Calculated properties

1. wet-etch step in which HF and H₃O⁺ in water jointly break the Si-N bond of the SiCN cluster model SiF₃-NHCH₃, 3 further explicit waters, etchant at 1 mol/L, its parts already together, associative path: r2SCAN-D4/SMD//B3LYP-D4 (remark: this method missed its lab check; no saddle was found, so a constrained structure stands in for it; in ωB97M-V/SMD it lies below a neighboring minimum, so is no barrier from that side) ΔG_TS1 relative to the sum of the isolated reactants (Si–O bond making, T = 25 °C) 33.3 kJ mol⁻¹
2. Ge-Si bond oxidation by H₂O₂ + HF in water (SiGe, cluster model GeH(SiH₃)₂-SiH₃), 3 further explicit waters, etchant at 1 mol/L, its parts already together, multistep oxidation: r2SCAN-D4/SMD//B3LYP-D4 (remark: this method missed its lab check; no saddle was found, so a constrained structure stands in for it) free energy of TS1 (Si–O formation with H transfer) relative to the isolated reactants at 25 °C 100.3 kJ mol⁻¹
3. aqueous-phase Si-H oxidation of SiF₃-H by H₂O₂ with HCl, 3 further explicit waters, etchant at 1 mol/L, its parts already together, multistep oxidation: DLPNO-CCSD(T)/CBS//B3LYP-D4 plus ωB97M-V/SMD solvation (remark: this method missed its lab check; in ωB97M-V/SMD it lies below a neighboring minimum, so is no barrier from that side) free energy of TS1 (Si–O formation with H transfer) relative to the isolated reactants at 25 °C 46.4 kJ mol⁻¹
4. reaction in which H₂SO₅ oxidizes the Si-Si bond of the silicon model cluster SiHF₂-SiH₃ in water, 3 further explicit waters, etchant at 1 mol/L, its parts already together, multistep oxidation: ωB97M-V/C-PCM//B3LYP-D4 (remark: this method missed its lab check; in ωB97M-V/SMD it lies below a neighboring minimum, so is no barrier from that side) free energy of TS1 (Si–O formation with H transfer) relative to the isolated reactants at 25 °C 61.8 kJ mol⁻¹
5. Y–O bond cleavage in Y(OH)F(H₂O)-OY(OH)₂(H₂O) (a cluster model of Y₂O₃) by HF in aqueous solution, 3 further explicit waters, etchant at 1 mol/L, a path on which the metal first binds the new group: PBE0-D3(BJ)/SMD//B3LYP-D4 (remark: this method missed its lab check; includes the metal's uptake of water; the metal may hold too few waters; forms with a further bridge, which can be much lower, were left out) ΔG_TS1 relative to the sum of the isolated reactants (Y–F bond making, T = 25 °C) -71.5 kJ mol⁻¹, relative Gibbs energy ΔG of the intermediate (bond uncleaved, incoming non-water group bound to the metal, 25 °C, separated reactants as zero) -105.7 kJ mol⁻¹, ΔG of TS2 vs. separated reactants (Y–O cleavage, 25 °C) -81.2 kJ mol⁻¹
6. aqueous-phase Si–H bond breaking induced by the HF₂⁻ ion in the Si native-oxide model cluster Si(OSiH₃)₂(SiH₃)–H, 3 further explicit waters, etchant at 1 mol/L, associative path: ωB97M-V/SMD//B3LYP-D4 (remark: this method missed its lab check) free energy of TS1 (Si–F formation with H transfer) relative to the isolated reactants at 25 °C 46.5 kJ mol⁻¹, free energy ΔG of the reaction intermediate referenced to infinitely separated reactants (adduct, 25 °C) 31.1 kJ mol⁻¹, Gibbs free energy ΔG at 25 °C of the second transition state, in which the Si–H bond breaks and hydrogen is transferred, referenced to infinitely separated reactants 58.4 kJ mol⁻¹